At the r²SCAN level, the Cd_Ga defect in GaGe2Na5 (P21/m) (sublattice concentration 1/4) shows an a of 5.609 Å, a b-axis lattice constant of 9.222 Å, a c of 8.298 Å, an average nearest-neighbor distance at the 2-coordinate dopant site of 2.511 Å and a ΔV/V (per-atom volumes) of 1.225 %. At the r²SCAN level, a (110)-oriented CMoTi surface (I41md) (4.5 Å thick film) shows an electronic density of states near the Fermi level (within about 0.2 eV) of 0.591 states/eV per atom. At the HSE06 level, BaF6Rh (R-3m) shows a maximum site-projected spin moment of 0.792 μ_B. At the GGA-PBEsol level, GeNi6Ru2Si3 (Pm) shows an average volume per atom of 11.6 Å^3/atom.